Computed values

Compound; Case; Theory; Remark; Result
second transition state of Si-Ge bond rupture in Si(GeH3)2(OH)-GeH3, modelling SiGe, by OH⁻(aq) with N(CH3)4⁺(aq); "3 further explicit waters, etchant at 1 mol/L, its parts already together, associative path; at this point: Si-Ge breaks"; B3LYP-D4/C-PCM; the vibrations don't confirm a saddle; "Si–Ge_LG distance (LG: leaving group) 2.976 angstrom; magnitude of the imaginary frequency ν‡ 18 cm-1"
first intermediate in the aqueous cleavage of the Si-Ge bond of Si(OH)F2-GeH3 (a cluster model of SiGe) by water; "3 further explicit waters, in pure water, associative path; at this point: adduct"; B3LYP-D4/C-PCM; -; Si–Ge_LG distance (LG: leaving group) 2.394 angstrom
first transition state in the aqueous cleavage of the Si-Ge bond of SiH-Ge at a corner of a ten-atom cage cut from silicon and capped with H, as on a (111) face, with Si elsewhere (a cluster model of SiGe) by water; "3 further explicit waters, in pure water, associative path; at this point: Si-O forms and 2 H transfers"; B3LYP-D4/C-PCM; -; "Si–Ge_LG distance (LG: leaving group) 2.911 angstrom; magnitude of the imaginary frequency ν‡ 509 cm-1; bond-forming Si–O distance 1.795 angstrom; ∠(incoming group···central atom–leaving group) 177 °"
3rd TS for Si-Ge cleavage with NH2O⁻(aq) as the etching species and the Si(OH)3-GeH3 cluster standing in for SiGe; "3 further explicit waters, etchant at 1 mol/L, associative path; at this point: H transfer"; B3LYP-D4/C-PCM; -; "Si–Ge_LG distance (LG: leaving group) 4.182 angstrom; magnitude of the imaginary frequency ν‡ 1367 cm-1"
the second intermediate in the aqueous oxidation of the Si-Ge bond of Si(OH)2-Ge on an edge of a ten-atom cage cut from silicon and capped with H, as on a (100) face, with Si elsewhere (a cluster model of SiGe) by H2O2; "3 further explicit waters, etchant at 1 mol/L, multistep oxidation; at this point: adduct"; B3LYP-D4/C-PCM; -; Si–Ge_LG distance (LG: leaving group) 2.413 angstrom
third transition structure of water cleaving the Si-Ge bond of SiH(GeH3)(OH)-GeH3 (SiGe cluster model) with help from NH3 in aqueous solution; "3 further explicit waters, etchant at 1 mol/L, associative path; at this point: H transfer"; B3LYP-D4/C-PCM; -; "Si–Ge_LG distance (LG: leaving group) 4.065 angstrom; magnitude of the imaginary frequency ν‡ 1418 cm-1"